Within r²SCAN, a neutral Zr vacancy (V(Zr)) in ZrTa2 (Fd-3m) (supercell of 24 atoms) is found to have an average outward displacement of the defect's nearest neighbors of 0.109 Å and a largest displacement of a host atom of 0.148 Å.
A neutral Cu vacancy (V(Cu)) in Cu2In (Fd-3m) (supercell of 24 atoms) was studied in r²SCAN, where its average outward displacement of the defect's nearest neighbors equals -0.028 Å and its largest displacement of a host atom equals 0.031 Å.
Within r²SCAN, a neutral Pt-on-Co antisite (Pt(Co)) in FeCo2PtNi4 (P4mm) (supercell of 32 atoms) is found to have an average outward displacement of the defect's nearest neighbors of 0.049 Å and a largest displacement of a host atom of 0.066 Å.
Within r²SCAN, a neutral Al-on-Ru antisite (Al(Ru)) (8-fold site) in Ru3CuAl4 (Pmmm) (supercell of 32 atoms) is found to have an average outward displacement of the defect's nearest neighbors of 0.123 Å and a largest displacement of a host atom of 0.134 Å.
A neutral S vacancy (V(S)) in BaCu3S3 (R-3) (supercell of 28 atoms) was studied in r²SCAN, where its average outward displacement of the defect's nearest neighbors equals 0.625 Å and its largest displacement of a host atom equals 0.779 Å.
A neutral Ni vacancy (V(Ni)) (site 2 of 5) in WNi14Ga (P4/mmm) (supercell of 32 atoms) was studied in r²SCAN, where its average outward displacement of the defect's nearest neighbors equals -0.021 Å and its largest displacement of a host atom equals 0.042 Å.
A neutral Ti-on-Al antisite (Ti(Al)) in Ti2FePt2CuAl2 (P-4m2) (supercell of 32 atoms) was studied in r²SCAN, where its average outward displacement of the defect's nearest neighbors equals -0.019 Å and its largest displacement of a host atom equals 0.106 Å.
A neutral Mo-on-Fe antisite (Mo(Fe)) in Hf2MoFe3 (R-3m) (supercell of 24 atoms) was studied in r²SCAN (remark: not the ground state), where its average outward displacement of the defect's nearest neighbors equals 0.032 Å and its largest displacement of a host atom equals 0.056 Å.
A neutral N vacancy (next to 3 Hf and 3 Zr) in HfZr3Sn2N2 (P3m1) (32-atom cell) was studied in r²SCAN, where its average outward displacement of the defect's nearest neighbors equals 0.005 Å and its largest displacement of a host atom equals 0.031 Å.
A neutral F vacancy (V(F)) (site 3 of 4) in barium tetrafluorobromate (I-4) (supercell of 44 atoms) was studied in r²SCAN, where its average outward displacement of the defect's nearest neighbors equals 0.033 Å and its largest displacement of a host atom equals 0.622 Å.
Within r²SCAN, a neutral Sc-on-Sn antisite (Sc(Sn)) in Mg2ScSn (P4/mmm) (supercell of 32 atoms) is found to have an average outward displacement of the defect's nearest neighbors of 0.003 Å and a largest displacement of a host atom of 0.048 Å.
A neutral N-on-C antisite (N(C)) in Nb2MoCN2 (P3m1) (supercell of 24 atoms) was studied in r²SCAN, where its average outward displacement of the defect's nearest neighbors equals 0.000 Å and its largest displacement of a host atom equals 0.010 Å.
A neutral B vacancy (V(B)) (site 1 of 2) in neptunium hexaboride (P4/mmm) (supercell of 28 atoms) was studied in GGA-PBEsol, where its average outward displacement of the defect's nearest neighbors equals -0.304 Å and its largest displacement of a host atom equals 0.768 Å.
Within r²SCAN, a neutral Ba vacancy in BaMgLa2O5 (Immm) (45-atom cell) is found to have an average outward displacement of the defect's nearest neighbors of 0.135 Å and a largest displacement of a host atom of 0.465 Å.
Within r²SCAN, a neutral Zr-on-Pt antisite (Zr(Pt)) in ZrPtPdIn (F-43m) (supercell of 32 atoms) is found to have an average outward displacement of the defect's nearest neighbors of 0.128 Å and a largest displacement of a host atom of 0.363 Å.
A neutral Al vacancy (Vac(Al)) (site 1 of 2) in VFe4Al3 (P4/mmm) (supercell of 32 atoms) was studied in r²SCAN (remark: doubtful), where its average outward displacement of the defect's nearest neighbors equals -0.174 Å and its largest displacement of a host atom equals 0.180 Å.
Within r²SCAN, a neutral Ga-on-Li antisite (Ga(Li)) in LiZn2GaSe4 (I-42m) (supercell of 40 atoms) is found to have an average outward displacement of the defect's nearest neighbors of 0.263 Å and a largest displacement of a host atom of 0.264 Å.
A neutral Zn vacancy (V(Zn)) (site 5 of 6) in CdZn3S3Se (P3m1) (supercell of 48 atoms) was studied in r²SCAN, where its average outward displacement of the defect's nearest neighbors equals 0.045 Å and its largest displacement of a host atom equals 0.133 Å.
Within r²SCAN, a neutral In vacancy (site 1 of 3) in SrPd6In6 (C2/m) (26-atom cell) is found to have an average outward displacement of the defect's nearest neighbors of -0.030 Å and a largest displacement of a host atom of 1.677 Å.
Within r²SCAN, a neutral Ag vacancy (V(Ag)) (next to 2 Ag, 4 Cu, 2 Ni and 4 Sn) in Ag2Cu3NiSn2 (Pm) (supercell of 32 atoms) is found to have an average outward displacement of the defect's nearest neighbors of -0.054 Å and a largest displacement of a host atom of 0.299 Å.
A neutral Ni vacancy (V(Ni)) in Y3Co7Ni2 (C2/m) (supercell of 36 atoms) was studied in r²SCAN, where its average outward displacement of the defect's nearest neighbors equals -0.031 Å and its largest displacement of a host atom equals 0.242 Å.
A neutral Pt vacancy (V(Pt)) in NbMo5Pt2 (P-4m2) (supercell of 32 atoms) was studied in r²SCAN, where its average outward displacement of the defect's nearest neighbors equals -0.076 Å and its largest displacement of a host atom equals 0.124 Å.
A neutral Rh-on-Y antisite (Rh(Y)) in YRhZn (P31m) (supercell of 27 atoms) was studied in r²SCAN, where its average outward displacement of the defect's nearest neighbors equals -0.079 Å and its largest displacement of a host atom equals 0.287 Å.
A neutral Nb vacancy (V(Nb)) (site 3 of 3) in ordered Ta0.375Nb0.625 (P4/mmm) (supercell of 32 atoms) was studied in r²SCAN, where its average outward displacement of the defect's nearest neighbors equals -0.028 Å and its largest displacement of a host atom equals 0.049 Å.
Within r²SCAN, a neutral Zr vacancy (V(Zr)) (site 3 of 3) in Zr2S3 (C2/m) (supercell of 30 atoms) is found to have an average outward displacement of the defect's nearest neighbors of 0.015 Å and a largest displacement of a host atom of 0.166 Å.
Within GGA-PBEsol, a neutral Pd-on-Sr antisite (Pd(Sr)) in SrPdIn (P31m) (supercell of 27 atoms) is found to have an average outward displacement of the defect's nearest neighbors of -0.172 Å and a largest displacement of a host atom of 1.079 Å.
A neutral S-on-P antisite (S(P)) in Y6SnP2S3 (P-1) (supercell of 36 atoms) was studied in r²SCAN, where its average outward displacement of the defect's nearest neighbors equals 0.046 Å and its largest displacement of a host atom equals 0.054 Å.
Within r²SCAN, a neutral Ta vacancy (V(Ta)) (next to 12 Co and 4 Ta) in TiTa3Co8 (P-4m2) (supercell of 24 atoms) is found to have an average outward displacement of the defect's nearest neighbors of -0.054 Å and a largest displacement of a host atom of 0.225 Å.
A neutral Pb vacancy (V(Pb)) in MgPb2SnSe4 (P-1) (supercell of 32 atoms) was studied in HSE, where its average outward displacement of the defect's nearest neighbors equals 0.076 Å and its largest displacement of a host atom equals 0.325 Å.
A neutral Sn-on-Ge antisite (Sn(Ge)) (next to 4 Si) in SnSi5Ge6 (P2) (supercell of 24 atoms) was studied in r²SCAN, where its average outward displacement of the defect's nearest neighbors equals 0.119 Å and its largest displacement of a host atom equals 0.128 Å.
A neutral Rh-on-Hf antisite in Hf3Rh2In3 (P31m) (48-atom cell) was studied in r²SCAN, where its average outward displacement of the defect's nearest neighbors equals -0.065 Å and its largest displacement of a host atom equals 0.243 Å.
A neutral Al vacancy (V(Al)) (14-fold site) in CaMn4Al8 (Immm) (supercell of 26 atoms) was studied in r²SCAN (remark: doubtful), where its average outward displacement of the defect's nearest neighbors equals -0.011 Å and its largest displacement of a host atom equals 0.093 Å.